DFT results

Compound  Case  Functional  Remark  Energy of adsorption (negative = exothermic) [eV]  Change in adsorption energy relative to the clean surface (positive = weaker binding) [eV]
H2O adsorbed on I-precovered Mo(321) with 6.3 I atoms per nm²  1.11 nm² cell  rev-vdW-DF2  this method missed its lab check on clean surfaces  -0.61  0.25